Calculated properties

InGaZnO4 in a low-density amorphous state at 5.53 g/cm³, In atom (bonded to 6 O; to 5 O without the defect; 2.61 Å from the defect) at interstitial H (charge +1; as a hydroxyl; nearest metals In at 2.5 Å, Zn at 2.6 Å, In at 2.6 Å, Zn at 2.7 Å and Ga at 2.9 Å) / LAK on r2SCAN geometries (remark: such values missed their lab check, which had only other elements; a learned potential made the glass; includes a lasting rearrangement of the glass) / quadrupole coupling C_Q of ¹¹⁵In 184 MHz